With HISS+SOC, we obtain for Pt$_{2}$CuZn (#47) a density of states within about 0.2 eV of the Fermi energy of 0.248 states/eV per atom and an avg. Fermi velocity v$_{F}$ of 9.727 10⁵ m/s. Calculations on BaSrCu$_{2}$ (#123) (same cell size and shape as BaSrZn$_{2}$) with r2SCAN yield a density of states within about 0.2 eV of the Fermi energy of 0.842 states/eV per atom, an avg. Fermi velocity v$_{F}$ of 4.386 10⁵ m/s, an unscreened plasma energy averaged over polarisation directions of 4.181 eV, an ω$_{p}$ (basal plane) of 4.099 eV, a Drude plasma energy ħω_p along the c axis of 4.340 eV and a product of resistivity and electron mean free path, averaged over directions of 15.30 10⁻¹⁶ Ω m². With PBEsol, we obtain for full-Heusler FeCo$_{2}$Ga (under biaxial strain of +1.6% in the (001) plane) a density of states within about 0.2 eV of the Fermi energy of 0.296 states/eV per atom, an avg. Fermi velocity v$_{F}$ of 5.750 10⁵ m/s, a spin polarization P close to the Fermi level of 49.04 %, a largest local spin magnetic moment μ$_{spin}$ of 2.775 μ_B, an E$_{strained}$ − E$_{unstrained}$ of 4.229 meV atom⁻¹ and an average in-plane stress (tensile positive) of 3.771 GPa. With PBEsol, we obtain for Nb$_{2}$Pd (#69) (under biaxial strain of +1% in the (100) plane) a density of states within about 0.2 eV of the Fermi energy of 0.729 states/eV per atom, an avg. Fermi velocity v$_{F}$ of 5.057 10⁵ m/s, an E$_{strained}$ − E$_{unstrained}$ of 1.696 meV atom⁻¹ and an average in-plane stress (tensile positive) of 1.699 GPa. With LDA, we obtain for InB$_{3}$PSb$_{3}$ (#25) a density of states within about 0.2 eV of the Fermi energy of 0.259 states/eV per atom. Calculations on Nb$_{2}$RuAl$_{3}$ (#166) with PBEsol yield a density of states within about 0.2 eV of the Fermi energy of 0.813 states/eV per atom, a Voigt–Reuss–Hill shear modulus of 91.69 GPa, a Hill-averaged Young's modulus of 234.6 GPa, an elastic stiffness coefficient c$_{11}$ of 282.2 GPa, an elastic stiffness coefficient c$_{12}$ of 96.47 GPa and an elastic stiffness coefficient c$_{13}$ of 137.8 GPa. With BEEF-vdW, we obtain for BaCaHg$_{2}$Al$_{2}$ (#164) a density of states within about 0.2 eV of the Fermi energy of 0.442 states/eV per atom, a Voigt–Reuss–Hill shear modulus of 27.14 GPa, a Hill-averaged Young's modulus of 65.68 GPa, an elastic stiffness coefficient c$_{11}$ of 91.45 GPa, an elastic stiffness coefficient c$_{12}$ of 20.27 GPa and an elastic stiffness coefficient c$_{13}$ of 17.12 GPa. Calculations on Y2C electride (R-3m) (-1.6% biaxial strain in the (0001) plane) with LDA yield a density of states within about 0.2 eV of the Fermi energy of 0.882 states/eV per atom, an avg. Fermi velocity v$_{F}$ of 2.542 10⁵ m/s, an E$_{strained}$ − E$_{unstrained}$ of 6.577 meV atom⁻¹ and an average in-plane stress (tensile positive) of -3.231 GPa.